Simulation summary

Q: What does r²SCAN ΔSCF on r²SCAN+rVV10 geometries give for a surface Al atom (bonded to H and 3 O; 0.7 Å above the adsorbate-free surface's top heavy atom) beside reacted SiH2I2 (split into SiH (on O), H (on Al) and 2 × I (on Al)) on clean α-Al2O3(0001) (coverage 0.73 per nm²) (remark: its lab check passed, but had no case like this; other products may be lower)?
A: The ΔBE(Al 2p3/2) vs. the substrate peak is -0.97 eV, the Al 2p3/2 CLS in the initial-state approximation, relative to the substrate peak is -1.34 eV and the Al 2p3/2 XPS shift due to final-state effects, measured from the substrate's own peak is 0.37 eV.